{"compound": "Nb3W4", "space_group": "R3", "system": "neutral W-on-Nb antisite, 35-atom cell", "method": "r²SCAN", "average outward movement of the atoms coordinating the defect site [Å]": -0.012, "maximum displacement of a host atom from its unrelaxed position [Å]": 0.022}
{"compound": "YFe2Ga2C", "space_group": "P4/mmm, #123", "system": "neutral Ga on the Fe site (Ga_Fe), calculated in a cell of 24 atoms", "method": "r²SCAN", "average outward movement of the atoms coordinating the defect site [Å]": 0.098, "maximum displacement of a host atom from its unrelaxed position [Å]": 0.099}
{"compound": "Ge4Si11C", "space_group": "Cm", "system": "neutral Ge vacancy (site 2 of 4), 32-atom cell", "method": "r²SCAN", "average outward movement of the atoms coordinating the defect site [Å]": -0.402, "maximum displacement of a host atom from its unrelaxed position [Å]": 1.132}
{"compound": "Hg2Zn5S4Se3", "space_group": "Cm, #8", "system": "neutral Hg on the S site (Hg_S) (site 1 of 4), calculated in a cell of 42 atoms", "method": "r²SCAN", "average outward movement of the atoms coordinating the defect site [Å]": 0.236, "maximum displacement of a host atom from its unrelaxed position [Å]": 0.310}
{"compound": "BaCuSn", "space_group": "P-6m2, #187", "system": "neutral Cu on the Sn site (Cu_Sn), calculated in a cell of 24 atoms", "method": "r²SCAN", "average outward movement of the atoms coordinating the defect site [Å]": -0.070, "maximum displacement of a host atom from its unrelaxed position [Å]": 0.070}
{"compound": "ordered Ta1.5Nb0.5O5", "space_group": "P1, #1", "system": "neutral O vacancy (V_O) (site 1 of 10), calculated in a cell of 28 atoms", "method": "HSE06", "average outward movement of the atoms coordinating the defect site [Å]": -0.141, "maximum displacement of a host atom from its unrelaxed position [Å]": 0.249}
{"compound": "CdGa5Al5O16", "space_group": "Cm", "system": "neutral Ga vacancy (site 1 of 4), 27-atom cell", "method": "r²SCAN", "average outward movement of the atoms coordinating the defect site [Å]": 0.092, "maximum displacement of a host atom from its unrelaxed position [Å]": 0.216}
{"compound": "NbWMo2Se8", "space_group": "Cm, #8", "system": "neutral W on the Mo site (W_Mo) (site 2 of 2), calculated in a cell of 24 atoms", "method": "r2SCAN+rVV10", "average outward movement of the atoms coordinating the defect site [Å]": -0.001, "maximum displacement of a host atom from its unrelaxed position [Å]": 0.007}
{"compound": "Ru2CuO6", "space_group": "P42/mnm, #136", "system": "neutral Cu vacancy (V_Cu), calculated in a cell of 36 atoms", "method": "r²SCAN", "average outward movement of the atoms coordinating the defect site [Å]": 0.112, "maximum displacement of a host atom from its unrelaxed position [Å]": 0.134}
{"compound": "Ti2TaRu4Al", "space_group": "R3m, #160", "system": "neutral Ti on the Al site (Ti_Al), calculated in a cell of 32 atoms", "method": "r²SCAN", "remark": "doubtful: the result may have an error that comes from the set-up or the analysis", "average outward movement of the atoms coordinating the defect site [Å]": 0.006}
{"compound": "Ga7PAs2Sb4", "space_group": "Imm2, #44", "system": "neutral Sb vacancy (V_Sb) (site 4 of 4), calculated in a cell of 28 atoms", "method": "r²SCAN", "average outward movement of the atoms coordinating the defect site [Å]": -0.312, "maximum displacement of a host atom from its unrelaxed position [Å]": 1.204}
{"compound": "Pb3CdSn3Te7", "space_group": "P1, #1", "system": "neutral Te vacancy (V_Te) (site 7 of 7), calculated in a cell of 28 atoms", "method": "r²SCAN", "average outward movement of the atoms coordinating the defect site [Å]": -0.154, "maximum displacement of a host atom from its unrelaxed position [Å]": 0.540}
{"compound": "AuBiAs", "space_group": "P213, #198", "system": "neutral Au on the Bi site (Au_Bi), calculated in a cell of 24 atoms", "method": "r²SCAN", "average outward movement of the atoms coordinating the defect site [Å]": -0.078, "maximum displacement of a host atom from its unrelaxed position [Å]": 0.233}
{"compound": "Ta3W2Mo", "space_group": "Cmmm, #65", "system": "neutral Mo on the Ta site (Mo_Ta) (next to 2 Mo and 6 W), calculated in a cell of 36 atoms", "method": "r²SCAN", "average outward movement of the atoms coordinating the defect site [Å]": -0.026, "maximum displacement of a host atom from its unrelaxed position [Å]": 0.031}
{"compound": "CdSnSiO5", "space_group": "C2/c", "system": "neutral Cd vacancy, 48-atom cell", "method": "HSE06", "average outward movement of the atoms coordinating the defect site [Å]": 0.058, "maximum displacement of a host atom from its unrelaxed position [Å]": 0.217}
{"compound": "Ta4Nb2C3", "space_group": "P31m, #157", "system": "neutral Nb vacancy (V_Nb), calculated in a cell of 27 atoms", "method": "r²SCAN", "average outward movement of the atoms coordinating the defect site [Å]": 0.083, "maximum displacement of a host atom from its unrelaxed position [Å]": 0.083}